[DFT-LDA] AlCu (space group P6/mmm, no. 191), +1.2% axial strain in the [1-100] direction: density of states within about 0.2 eV of the Fermi energy = 0.295 states/eV per atom, total energy per atom referenced to zero strain = 0.907 meV atom⁻¹, σ_uniaxial (tensile > 0) = 1.862 GPa
[r2SCAN meta-GGA] Au3Ag (space group Pmm2, no. 25): density of states within about 0.2 eV of the Fermi energy = 0.309 states/eV per atom, mean carrier speed at the Fermi energy = 11.14 10⁵ m/s
[r²SCAN+SOC] VTi2W3 (space group P4/mmm, no. 123): density of states within about 0.2 eV of the Fermi energy = 1.390 states/eV per atom
[vdW-DF2] NiV (space group Pm-3m): density of states within about 0.2 eV of the Fermi energy = 1.763 states/eV per atom, mean carrier speed at the Fermi energy = 2.534 10⁵ m/s, degree of spin polarisation around EF = 3.09 %, maximum spin magnetic moment on a single atom = 0.810 Bohr magnetons
[GGA-PBEsol] NaBaZr2O6 (space group P4/mmm): density of states within about 0.2 eV of the Fermi energy = 0.594 states/eV per atom, modulus of rigidity (Hill average) = 69.55 GPa, E_Hill = 180.9 GPa, C11 = 250.9 GPa, C12 = 133.9 GPa, C13 = 68.27 GPa
[GGA-PBEsol] MnPtCu2 (space group I4/mmm, no. 139): density of states within about 0.2 eV of the Fermi energy = 0.414 states/eV per atom, mean carrier speed at the Fermi energy = 5.837 10⁵ m/s, degree of spin polarisation around EF = -12.94 %, modulus of rigidity (Hill average) = 68.81 GPa, E_Hill = 183.3 GPa, C11 = 237.6 GPa
[GGA-PBEsol] ZrIr2Zn (space group P4/mmm, no. 123), biaxial ε∥ = +1.5%, (110) plane: density of states within about 0.2 eV of the Fermi energy = 0.235 states/eV per atom, mean carrier speed at the Fermi energy = 5.690 10⁵ m/s, total energy per atom referenced to zero strain = 8.802 meV atom⁻¹, mean in-plane stress (negative in compression) = 6.146 GPa
[r2SCAN meta-GGA] NiAuTe (space group F-43m, no. 216), lattice fixed to that of NiCuTe: density of states within about 0.2 eV of the Fermi energy = 0.386 states/eV per atom, mean carrier speed at the Fermi energy = 7.951 10⁵ m/s, maximum spin magnetic moment on a single atom = 0.000 Bohr magnetons
[HSE06 hybrid DFT] In2P3N5 (space group I-4m2), at 2 GPa: density of states within about 0.2 eV of the Fermi energy = 0.225 states/eV per atom
[HSEsol] Ti2GaGe3 (space group Amm2, no. 38) (remark: doubtful: the k-mesh, or the interpolation on it, may be too coarse): density of states within about 0.2 eV of the Fermi energy = 0.243 states/eV per atom
[r2SCAN meta-GGA] ordered Zr1.5Ti0.5BiAs (space group P3m1, no. 156), lattice fixed to that of Zr3TiBi2P2: density of states within about 0.2 eV of the Fermi energy = 0.275 states/eV per atom
[HSE06 hybrid DFT] Mg3Si2 (space group P4/mbm): density of states within about 0.2 eV of the Fermi energy = 0.232 states/eV per atom